formula & symmetry & case & theory & result \\
\hline
VNiC & P-62m & on the lattice of TiNiC & DFT-r2SCAN & mean distance to the nearest neighbour 2.169 Å; mean distance from the V site to its 11 nearest neighbours 2.426 Å \\
orthorhombic V6CN5 & Amm2 & keeping the Ta6CN5 lattice & DFT-r2SCAN & mean distance to the nearest neighbour 2.018 Å; mean distance from the V site to its first shell of neighbours 2.150 Å \\
trigonal Ta2TiSi2C5 & P3m1 & (11-20)-plane biaxial strain: -4.5%, cell clamped out of plane & DFT-r2SCAN & mean distance to the nearest neighbour 1.911 Å; shortest distance from Ti to its first shell of neighbours 1.924 Å; longest distance from Ti to its first shell of neighbours 2.014 Å \\
tetragonal lanthanum rhodium arsenide LaRhAs & I41md & (001)-plane biaxial strain: -2.25%, cell clamped out of plane & DFT-r2SCAN & mean distance to the nearest neighbour 2.669 Å; shortest distance from Rh to its first shell of neighbours 2.428 Å; longest distance from Rh to its first shell of neighbours 2.444 Å \\